NiTi2Te4 (P2/c, monoclinic); r²SCAN; incompressibility 50 GPa
Hf7SnO15 (P2_1, monoclinic); r²SCAN; incompressibility 161 GPa
Ca2MgCdAs2Te (R3m, rhombohedral); r2SCAN+rVV10; incompressibility 52 GPa
LaNi2Si2 (I4/mmm); r²SCAN; incompressibility 123 GPa